the gas-phase dissociative ionization e⁻ + Hf(vinyl)4 → Hf(vinyl)3 + C2H3⁺ + 2 e⁻ was studied in ωB97M-V//ωB97X-D3(BJ) (remark: not checked against measurements), where its 0 K thermochemical threshold energy equals 12.19 eV.